{"formula": "YSi3", "sg": "I4/mmm", "case": "Mo substituting for Y (site 2 of 2), 25% Mo", "xc": "r2SCAN", "density of states N(E) averaged over approximately EF ± 0.4 eV [states/eV per atom]": 0.371}
{"formula": "monoclinic O6 Sn1 Ta2(010) surface", "sg": "C2/m", "case": "7.7 Å film", "xc": "HSE06", "electron affinity (EA) [eV]": 2.5}